{"compound": "Sn5STe4", "space_group": "I4/mmm", "system": "-1.5% strain applied along the [001] axis", "method": "DFT-PBE", "lattice constant a [Å]": 4.470, "lattice constant c [Å]": 31.02, "density [g/cm³]": 6.085, "mean distance to the nearest neighbour [Å]": 3.035, "shortest distance from Te to its first shell of neighbours [Å]": 3.095, "longest distance from Te to its first shell of neighbours [Å]": 3.273}
{"compound": "rock-salt LiCl", "space_group": "Fm-3m", "system": "under 1.5 GPa pressure", "method": "revPBE+D3(BJ)", "hole mass (harmonic mean over directions) [m_e]": 1.252}
{"compound": "PbSi3C4", "space_group": "P3m1", "method": "PET-OMat-S (machine-learned potential)", "volume [Å³/atom]": 12.3}
{"compound": "ScInN2", "space_group": "C2/m", "method": "PET-MAD-S 1.6 (machine-learned potential)", "formation energy [eV/atom]": -1.06}